1. α-cristobalite SiO2(101) with 4.9 single silanols per nm², reaction O-NbF4* + H2O → O-NbF3(OH)* + HF (co-reactant's ligand exchange; following O-H* + NbF5 → O-NbF4* + HF; the grafted Nb is bonded to one O and one OH of the surface), 1.63 nm² cell: transition-state theory on RPBE//r2SCAN+rVV10 (remark: r2SCAN+rVV10 missed its lab check on barriers; the products lie above the transition state) log10 k for the surface reaction of the adsorbed reactant (k in s⁻¹, 400 °C) 7.2
2. gas-phase proton-transfer reaction MoF$_{5}$ + HCOOH → Mo(HCOO)F$_{4}$ + HF: transition-state theory with Eckart tunneling on ωB97M-V//ωB97X-D3(BJ) (remark: this method missed its lab check on rates; a lower saddle may exist; overstated, as the saddle lies below the reactants) log10 of the per-collision reaction probability at 100 °C in the high-pressure limit -4.2, log10 of the per-collision reaction probability at 200 °C in the high-pressure limit -4.4, log10 of the per-collision reaction probability at 300 °C in the high-pressure limit -4.5, log10 of the per-collision reaction probability at 400 °C in the high-pressure limit -4.6
3. bare RuO2(110), ordered monolayer of C6H6O (R-OH → RO* + H*, R = phenyl, H* on a surface anion), 5.1 molecules per nm², 2 per cell: rev-vdW-DF2 (remark: r2SCAN+rVV10's magnetism here may be an artefact; without spin, though the layer may be magnetic) mean number of adsorbate–substrate bonds 1 per molecule, average O(molecule)–Ru(surface) bond distance 2.06 Å
4. cubic SrTiO$_{3}$ (space group No. 221), Ar$_\text{i}$, atoms exchanged with reservoirs of the pure elements: rev-vdW-DF2 with HSE06 band edges (remark: a lower state may be missing; not checked against measurements) formation energy with the Fermi level at midgap 6.39 eV, defect charge state q (E$_{F}$ at midgap) 2 e
5. sapphire (Al$_{2}$O$_{3}$), Y$_\text{Al}$-Ca$_\text{Al}$ associate, charge 0, spin 1/2, about C1 symmetry, nucleus: Ca with 6 O at 2.04 to 2.47 Å, part of the defect, 2.47 Å from the atom with the most spin: PBEsol on HSE06 geometries (remark: the isotropic part lacks core polarization) ⁴³Ca Fermi-contact hyperfine constant 2.53 MHz, anisotropic ⁴³Ca hyperfine constant b (A∥ = a + 2b) -1.17 MHz
6. a-InGaZnO$_{4}$ (6.9 OH/nm²), band of the Al-O stretch of O bonded to Al, Ga and In (mixed with the Ga-O stretch of O bonded to Al, Ga and In; the higher in wavenumber of 2 such; one mode per cell) at the reacting site after the step O-H* + O-AlMe2* → (O)2AlMe* + CH4 (earlier: AlMe3 monomer binds at O-H and loses Me as CH4), 1.2 nm² per periodic cell: rev-vdW-DF2 (remark: such values missed their lab check in r2SCAN+rVV10; one small patch, and a learned potential made the glass; the product may have lower forms) harmonic vibrational wavenumber ν̃ 747 cm-1
7. fluorinated monoclinic ZrO$_{2}$($\bar{1}$11) surface at a F coverage of 18.0 nm⁻², ligand transfer F* + AlCl2(CH3) → Cl* + AlFCl(CH3), which hands Cl to a top Zr atom (originally bonded to 5 F and 3 O), 1.33 nm² slab cell: HSE06-D3(BJ)//r2SCAN+rVV10 (remark: not checked against measurements; the starting site has a lower form; the surface is metastable, as it has a lower form) energy of the deepest minimum found relative to the separated reactants -1.89 eV, ΔE$_{r}$ from the lowest-energy bound state found to the separated products 2.00 eV
8. VSi$_{2}$ (space group No. 180), anti-site disordering, S = 0.76 on a scale from 0 (random) to 1 (ordered), ferromagnetic start, static atoms, directional average, majority and minority spin currents in parallel: r2SCAN + Kubo-Greenwood on PBEsol geometries (remark: not checked against measurements; spin mixing could raise it; the host has few or slow carriers, so it may be off severalfold; this functional tends to overestimate metals' moments) residual (zero-temperature) resistivity 215 μΩ cm
9. I adsorbed on the Si-terminated (112) surface of tetragonal WSi$_{2}$ with 4.8 preadsorbed Cl atoms per nm², slab cell with a surface area of 1.24 nm²: rev-vdW-DF2 (remark: the surface itself rearranges; the layer rearranges into a higher form than its reference, and a lower one may exist) closest I(ads)–Si(surf) contact 2.49 Å
10. SiH$_{2}$I$_{2}$* → SiHI$_{2}$* + H* on the Si-terminated NiSi$_{2}$(111) surface with 5.2 CH$_{2}$CHCH$_{2}$/nm² preadsorbed, slab cell with a surface area of 1.15 nm²: optB88-vdW//rev-vdW-DF2 (remark: not checked against measurements; the surface itself rearranges; the layer rearranges into a higher form than its reference, and a lower one may exist; the layer has a lower arrangement that the search missed; the search may have missed a lower arrangement of the layer) surface reaction energy ΔE, each adsorbate in its own cell 0.20 eV
11. 2H-MoS$_{2}$, H$_\text{i}$-Ti$_\text{Mo}$ associate, 2H polytype, at the measured lattice, charge -1, Cs symmetry, local vibrational mode: the 2nd highest of 3, a bend or wag of H across its bond to S: r2SCAN (remark: the structure may be metastable in r2SCAN) ω$_{harm}$ 573 cm-1, harmonic frequency with ³⁴S substituted for ³²S at a site 1.35 Å from the defect's H 570 cm-1
12. amorphous phase of In-Ga-Zn-O with 3:2:1 cation stoichiometry, Ga atom (bonded to 5 O; 3.75 Å from the defect) at an O vacancy holding one H (charge -1; as H on metal; the missing O was bonded to 2 In and 1 Ga; nearest metals Ga at 1.9 Å, In at 2.3 Å, In at 2.3 Å, In at 3.3 Å and In at 3.5 Å): LAK on r2SCAN geometries (remark: such values missed their lab check; a learned potential made the glass; it may ionize in a larger cell; metals trap two of the electrons, and in HSE06 such forms are almost never as stable as charge +1; the sign means little, as η is near 1) ⁷¹Ga quadrupole coupling C_Q (eQV_zz/h) 15.9 MHz
13. MoSi$_{2}$ (space group No. 139), (001) cleavage through a layer of substitutional B on Si sites, C11b structure, 2.44 B per nm² or 1 per 4 primitive cells of the plane, neutral cell, cut between atomic planes 1.33 Å apart, with Si outermost on both sides, with B in the crystal before cleaving: r2SCAN Bader charge on B -0.54 e, minimum B-Si distance 2.394 Å, expansion perpendicular to the sheet -0.03 Å
14. ordered inverse spinel Zn$_{2}$SnO$_{4}$ (space group No. 91), Ar$_\text{i}$: DD-RSH-CAM (remark: the carriers may be the host's own; a lower state may be missing; the guest may have taken a host atom's site; the host's gap may be too wide; this method missed its lab check) (0/2+) level relative to the valence band maximum 2.77 eV, (0/2+) level's depth below the conduction band minimum 2.01 eV
15. β-Si$_{3}$N$_{4}$(0001) with surface densities of 6.0 nm⁻² for NH$_{2}$ and 6.0 nm⁻² for NH, band of the antisymmetric N-H stretch of weakly hydrogen-bonded NH2 bonded to Si (one mode per cell) at the reacting site after the step N-H* + RuCp2 → N-Ru(C5H5)* + CpH, 1.5 nm² per periodic cell: HSE06-D3(BJ) (remark: such values missed their lab check in r2SCAN+rVV10; the product may have lower forms) harmonic vibrational wavenumber ν̃ 3648 cm-1
16. Al-site-doped AlN (P63mc, [C]/([C]+[Al]) = 2.78%, N_C = 1.3×10²¹ cm⁻³), periodic array of neutral dopants, undoped r2SCAN lattice, site symmetry m, no SOC: r2SCAN (remark: not checked against measurements) mean energy of the minority-spin C p level in the conduction band (above the valence band edge) 4.86 eV, bottom of the minority-spin C p level in the conduction band (above the valence band edge) 4.78 eV, top of the minority-spin C p level in the conduction band (above the valence band edge) 4.93 eV, filling of the minority-spin C p level in the conduction band 0.0 %, share on C of the minority-spin C p level in the conduction band 44 %